DFT results

* BN (F-43m), [110] axis strained uniaxially by -2%: PBEsol on HSE06 bands with spin–orbit coupling (remark: doubtful) direction-averaged hole drift mobility at 300 K 697.1 cm²/Vs, hole mobility parallel to the applied stress at 300 K 1275 cm²/Vs, mean transverse hole mobility μ<sub>h</sub> (⊥ loading axis, T = 300 K) 408.0 cm²/Vs; vs observed: BN (cubic, F-43m): hole mobility 500 cm²/(V s) (5e+18 carriers per cm³, Hall mobility, p-type)
* PbTiO<sub>3</sub> (P4mm), at p = 8 GPa: PBEsol on HSE06 bands with spin–orbit coupling direction-averaged hole drift mobility at 300 K 132.6 cm²/Vs, hole drift mobility μ<sub>p</sub> (⊥ c, T = 300 K) 161.1 cm²/Vs, μ<sub>h</sub>,c (300 K) 75.54 cm²/Vs
* wurtzite InN, [0001] axis strained uniaxially by +1%: PBEsol on HSE06 bands with spin–orbit coupling direction-averaged hole drift mobility at 300 K 56.48 cm²/Vs, hole mobility parallel to the applied stress at 300 K 45.86 cm²/Vs, mean transverse hole mobility μ<sub>h</sub> (⊥ loading axis, T = 300 K) 61.79 cm²/Vs; vs observed: unstrained InN (wurtzite, P63mc): hole mobility 30 cm²/(V s) (300 K)
* AlBNP (R3m), [1-100], [0001] shear strain component = +1.5%: PBEsol on HSE06 bands with spin–orbit coupling (remark: doubtful) direction-averaged hole drift mobility at 300 K 167.0 cm²/Vs
* TiSiC2 (P-4m2), -0.8% biaxial strain in the (110) plane: PBEsol on HSE06 bands with spin–orbit coupling (remark: doubtful) direction-averaged hole drift mobility at 300 K 163.3 cm²/Vs, p-type carrier mobility at 300 K, perpendicular to the plane of applied strain 119.9 cm²/Vs